Q: What does rev-vdW-DF2 give for the band of the rock of CH3 bonded to C (mixed with the skeletal bend at Mo bonded to four N; the 4th highest in wavenumber of 4 such; one mode per cell) at the reacting site after the step N-H* + Mo(NtBu)2(NMe2)2 → N-Mo(NtBu)2(NMe2)* + HNMe2 on β-Si3N4(0001) functionalized with NH2 at 6.0/nm² and NH at 6.0/nm² (slab model with a cell area of 1.5 nm²) (remark: such values missed their lab check in r2SCAN+rVV10; the product may have lower forms; less sure, as it couples to atoms that were held)?
A: The ω_harm is 302 cm-1.

Task: estimate the DFT-PBEsol result for the band of the Si-O stretch of OH bonded to Si (mixed with the motion of the slab's own bonds; one mode per cell) at the reacting site after the step O-HfCl3* + H2Se → O-HfCl2(SeH)* + HCl (earlier: HfCl4 binds at O-H and loses Cl as HCl) on α-cristobalite SiO2(101) surface with 4.9 single silanol groups per nm² (slab model with a cell area of 1.6 nm²) (remark: such values missed their lab check in r2SCAN+rVV10; the product may have lower forms).
Answer: ω_harm 931 cm-1

Q: What does DFT-PBEsol give for the band of the antisymmetric deformation of CH3 bonded to C (8 modes per cell) at the reacting site after the step SiH3(NiPr2) → SiH3* + NiPr2* on pristine Mo(110) (slab model with a cell area of 1.1 nm²) (remark: such values missed their lab check in r2SCAN+rVV10; the product may have lower forms)?
A: The ω_harm (intensity-weighted mean) is 1409 cm-1.

Task: estimate the DFT-PBEsol result for the band of the Si-Cl stretch of Cl bonded to Si (one mode per cell) at the reacting site after the step GeCl4(g) → GeCl3* + Cl* (at two bonded surface atoms (bare Si and bare Si)) on H/Si(110) (H-capped everywhere but the reacting site) (slab model with a cell area of 1.3 nm²) (remark: the product may have lower forms).
Answer: ω_harm 513 cm-1

Task: estimate the r2SCAN+rVV10 result for the band of the C-C stretch of CH bonded to two C and Hf (the lower in wavenumber of 2 such; 2 modes per cell) at the reacting site after the step O-H* + HfCp2Cl2 → O-Hf(C5H5)2Cl* + HCl on hydroxylated m-HfO2(-111) surface (OH coverage: 2.3 nm⁻² terminal, 2.3 nm⁻² bridging) (slab model with a cell area of 1.3 nm²) (remark: such values missed their lab check in r2SCAN+rVV10; the product may have lower forms).
Answer: ω_harm (intensity-weighted mean) 1151 cm-1 and harmonic vibrational frequency upon H-to-D isotopic substitution 1091 cm-1

Task: estimate the PBEsol at r2SCAN's lattice result for N on O's site next to Si on Al's site in theta-Al2O3 (space group C2/m) (charge 0, at a 4-fold site of O, Cs symmetry, local vibrational mode: the only one, shared by the defect's N and Si) (remark: its lab check passed, but had no case like this).
Answer: harmonic vibrational wavenumber 1015 cm-1

Q: What does r2SCAN+rVV10 give for a gain peak (mostly the umbrella of CH3 bonded to Al) in the infrared difference spectrum (after less before, reacting groups only, field normal to the surface, 20 cm-1 line width) of the step SiMe3* → SiMe2* + Me* (earlier: SiMe3(NMe2) dissociates at its bond to NMe2) on pristine Al(111) (slab model with a cell area of 1.1 nm²) (remark: such values missed their lab check in r2SCAN+rVV10; the product may have lower forms)?
A: The ω_harm is 1185 cm-1.